DFT results

elementary step CHOH* + * → HCO* + H* on Ru(10-11) by RPBE//rev-vdW-DF2 (remark: not checked against measurements) => ΔE of reaction with adsorbates at infinite separation -0.86 eV
Mo(110) with a terrace F coverage of 0.9 nm⁻², etch step *MoF + *F → MoF2(g) (the Mo is an adatom, and takes F from the terrace), surface area of 1.12 nm² per cell by r²SCAN+rVV10 (remark: not checked against measurements) => reaction energy to the adsorbed products, before desorption 0.42 eV, ΔE_rxn with the product adsorbed in its lowest-energy form found -0.26 eV